intermediate along the aqueous pathway breaking the Si–N bond of the Si3N4 model cluster Si(OH)3-NH2 with H3PO4, 6 further explicit waters, etchant at 1 mol/L, associative path; at this point: adduct by ωB97M-V/SMD//B3LYP-D4 => Si–N(leaving group) Wiberg bond index 0.42, IAO partial charge of the central Si 1.85 e, q_IAO(leaving N) -0.77 e
first saddle point for aqueous HF/HCl cleavage of the Si-N bond of Si(OH)3-NHSi(OH)3, a cluster model of SiN_x, with HF as the etchant, 3 further explicit waters, etchant at 1 mol/L, its parts already together, associative path; at this point: Si-F forms and H transfer by ωB97M-V/SMD//B3LYP-D4 => Si–N(leaving group) Wiberg bond index 0.50, IAO partial charge of the central Si 1.90 e, q_IAO(leaving N) -0.97 e, Si-F WBO (bond being formed) 0.17